Computed values

formula; space group; system; method; remark; bulk modulus [GPa]; lab value
Sc3Cu2Hg; P4/mmm; -; SG4; -; 94; -
PbScIO6; P312; at the lattice parameters of GaPbIO6; r2SCAN; -; 126; -
C4H14F2CoN2O6; P21/c; -; PET-OMat-S (machine-learned potential); -; 14; -
MgMo3; Pm-3n; -; PET-OMat-S (machine-learned potential); -; 172; -
Pd2AuSn; P4/mmm; -; HSEsol; doubtful: it relaxed to a cell whose proportions differ from the given one's by over 8%; 169; -
Rb2NaZnF6; Fm-3m; -; r2SCAN; -; 48; -
Ga3CdCa; I-4m2; -; PBEsol; -; 58; -
ordered Ba0.5Ca0.5Te; P4/mmm; at the lattice parameters of BaSrTe2; vdW-DF-C09; -; 34; -
Co7Ti; P-6m2; -; PBEsol; doubtful; 229; -
ordered Mg0.4Hg0.6Te; I-4m2; -; PBEsol; -; 39; -
Al4Rh3Pt; Im-3m; at the lattice parameters of PtNi3Al4; MACE-MPA-0 (machine-learned potential); -; 290; -
ZrK2F6; P-62m; at the lattice parameters of K2UF6; PBEsol; -; 31; -
SrSiOSe2; P212121; -; SevenNet-0 (machine-learned potential); -; 26; -
Pt7Rh2; P-31m; -; SevenNet-0 (machine-learned potential); -; 241; -
TiSeS; P-4m2; -; r²SCAN+D3(BJ); -; 24; -
GaBN2; P3m1; -; PBEsol; -; 246; -
Al5Ga2P7; R3m; -; SevenNet-l3i5+D3(BJ) (machine-learned potential); -; 91; -
wurtzite HgS; P63mc; -; AM05; -; 58; HgS (cinnabar, P3121): bulk modulus 19.4 GPa (diamond-anvil powder XRD)
Bi2NiRuHf2; I-42d; -; r2SCAN; -; 131; -
HgSn2MgTe4; P2/m; -; PET-MAD-S 1.6 (machine-learned potential); -; 43; -
Zn3Ag5; P2/m; -; PBEsol; -; 114; -
Cu3Au5; I4mm; -; EAM (force field); -; 146; -
Sc6CuTeSe; P-62m; -; PET-OMat-S (machine-learned potential); -; 73; -
Fe4Ga3Ge; P4/mmm; -; PET-OMat-S (machine-learned potential); -; 170; -